DFT results

Formula	Symmetry	Method	Remark	net magnetization [μ_B/atom]
Au4 In1 Li1	C2/m	r²SCAN	-	0.00
Tl4Bi	R-3m	r²SCAN	-	0.00
Al1 Fe3 Y2	R-3m	r²SCAN	-	0.00
Ag4 Ge2 Hg1 S7	Cc	r2SCAN+rVV10	-	0.00
Al4 As4 Cd1 S1	Imm2	r²SCAN	-	0.00
N1 Zr6	R-3	r²SCAN	-	0.00
silicon monoselenide	P21/c	r²SCAN	-	0.00
Pt3 Sc2 Ti1	Immm	r²SCAN	-	0.00
Bi3 Sb1 Te6	R3m	r2SCAN+rVV10	-	0.00
In1 Lu3 N2	P63/mmc	r2SCAN+rVV10	-	0.00
α-strontium metagermanate	-	r2SCAN+rVV10	-	0.00
Be1 Ca1 Te2	I-42d	r²SCAN	-	0.00
Ag2 Se3	Fdd2	r2SCAN+rVV10	-	0.00
N2 Y3	R-3m	r2SCAN+rVV10	the magnetic order is undecided	0.03
BaGa12O19	P63mc	r²SCAN	-	0.00
RbCdGeAs2	P-1	r2SCAN+rVV10	-	0.00
Sr2GaSbO6	I4/m	r²SCAN	-	0.00
Bi1 Ga2 S4	P4/nnc	r²SCAN	-	0.00
B1 Ir6 Sc2	Fm-3m	r²SCAN	-	0.00
tribarium silicate	I4/mcm	r²SCAN	-	0.00
C4 Hf3 Nb1	R-3m	r²SCAN	-	0.00
TaSiAs	P4/nmm	r²SCAN	-	0.00
O5 Pb3 Ti1	P21	HSE06	-	0.00
Cu2 Ge1 S2 Te2 Zn1	Fmm2	r2SCAN+rVV10	-	0.00